Simulation summary

compound, space group, case, theory, result
Zr3InN, "P4/mbm, #127", -, r²SCAN, ⟨ε_2^inter⟩ (800–2500 nm) 29
Nb3SI4Cl3, P3m1, -, r2SCAN+rVV10 shifted to the HSE06 gap, n(E ⊥ c) at 589 nm 2.81; refractive index at 589 nm for light polarized along c 2.84
Tl2HgNpCl8, "P2/m, #10", -, r2SCAN+U, formation enthalpy -1.47 eV per atom
TlHSeO4, "P21/m, #11", -, HSE06, calculated direct band gap 5.13 eV; calculated band gap with SOC 4.98 eV; calculated direct band gap with SOC 4.98 eV
Y2HfO5, "Pnma, #62", -, r²SCAN, Bader volume averaged over Y sites 12.6 Å^3; Bader volume averaged over Hf sites 11.5 Å^3; Bader volume averaged over O sites 15.3 Å^3
NaInCr4S8, "F-43m, #216", -, HSE06, calculated energy band gap 1.75 eV
CsRb3Mg2Sn2, "Pm, #6", -, r²SCAN, Cs 5p orbital occupancy per atom 6.0; VBM-referenced center of mass of the occupied Cs 5p partial DOS -9.91 eV; Rb 4p orbital occupancy per atom 6.0; VBM-referenced center of mass of the occupied Rb 4p partial DOS -12.57 eV; Sn 5s orbital occupancy per atom 1.7; VBM-referenced center of mass of the occupied Sn 5s partial DOS -6.37 eV
Mg4PdAgAu2, "R-3m, #166", -, r²SCAN, ε_2 at 0.5 eV excluding the intraband (Drude) term 80; ε_2 at 0.75 eV excluding the intraband (Drude) term 29; ε_2 at 1 eV excluding the intraband (Drude) term 24; ε_2 at 1.25 eV excluding the intraband (Drude) term 17; ε_2 at 1.5 eV excluding the intraband (Drude) term 11; ε_2 at 2 eV excluding the intraband (Drude) term 13
PbGaF5, C2/c, -, r2SCAN + SOC, valence-band spin splitting Δ_v 0.00 meV; VB spin-splitting coefficient α 0.00 eV Å; conduction-band spin splitting Δ_c 0.00 meV; conduction-band spin-splitting constant α 0.00 eV Å
BaCaMnF7, P21/c, -, r2SCAN+U, Ba 5p orbital occupancy per atom 6.0; VBM-referenced center of mass of the occupied Ba 5p partial DOS -10.02 eV; Mn 3d orbital occupancy per atom 4.8; VBM-referenced center of mass of the occupied Mn 3d partial DOS -3.60 eV; F 2p orbital occupancy per atom 5.7; VBM-referenced center of mass of the occupied F 2p partial DOS -3.22 eV
Zr2BCl2, "R-3m, #166", -, r2SCAN+rVV10, atomic volume 19.2 Å^3/atom
half-Heusler NdPdBi, -, -, r2SCAN+rVV10, energy spacing of the two uppermost valence bands 0.00 eV
PbSn2GeBr8, P2/m, -, r2SCAN+rVV10, atomic volume 33.5 Å^3/atom
MgIrPdAl, "F-43m, #216", -, r²SCAN, D(E_F) 0.33 per eV per atom
Y2Ag2TeSe3, "Cm, #8", -, r2SCAN+rVV10, rigidity modulus 27.1 GPa; Young's modulus (Y) 70.3 GPa; ν 0.30; volumetric mass density 6.20 g cm⁻³; K 57.5 GPa; universal anisotropy index A^U 0.40
Zr2Pd3Au, P4mm, -, r²SCAN, D(E_F) 0.30 per eV per atom
MnInCrSe3, "Cmcm, #63", -, r²SCAN, "bare plasma frequency ω_pl 2.50 eV; rms Fermi velocity ⟨v_F²⟩^(1/2) 5.45 ×10⁵ m/s; product of resistivity and mean free path 45.5 ×10⁻¹⁶ Ω m²; plasma frequency along the direction where it is lowest 1.67 eV; ω_p,max 3.59 eV; ρ_0λ along the best axis 22.6 ×10⁻¹⁶ Ω m²"
Ca3ScAu4, "P4/mmm, #123", -, r²SCAN, formation enthalpy -0.82 eV per atom
Rb2TeF6, "I4/m, #87", -, r2SCAN + SOC, valence-band spin splitting Δ_v 0.00 meV; VB spin-splitting coefficient α 0.00 eV Å; conduction-band spin splitting Δ_c 0.00 meV; conduction-band spin-splitting constant α 0.00 eV Å
ScCoRuGe, "F-43m, #216", -, r²SCAN, N_3d(E_F) of Sc in states/(eV·Sc atom) 0.038; N_3d(E_F) of Co in states/(eV·Co atom) 0.19; N_4d(E_F) of Ru in states/(eV·Ru atom) 0.13; N_4s(E_F) of Ge in states/(eV·Ge atom) 0.00; N_4p(E_F) of Ge in states/(eV·Ge atom) 0.020
Ca2SnBr6, P-31m, 119Sn Mössbauer spectrum, r2SCAN+rVV10, isomer shift (IS) at the Sn site relative to CaSnO3 or SnO2 4.25 mm/s; tin quadrupole splitting Δ -0.19 mm/s; V_zz(Sn) 2.30 ×10²¹ V/m²; tin electric field gradient (EFG) asymmetry parameter 0.00
Gd2RuPt, "P4/mmm, #123", -, r²SCAN, formation enthalpy -0.76 eV per atom
SrAuAl4Ge2, R-3m, -, r²SCAN, atomic volume 21.2 Å^3/atom
La2Au3Ga5, "Ibam, #72", -, r²SCAN, La 5d orbital occupancy per atom 2.1; mean energy of the filled lanthanum 5d states measured from the Fermi level -2.41 eV; La 4f orbital occupancy per atom 0.2; mean energy of the filled lanthanum 4f states measured from the Fermi level -1.83 eV; Au 5d orbital occupancy per atom 9.5; mean energy of the filled gold 5d states measured from the Fermi level -5.26 eV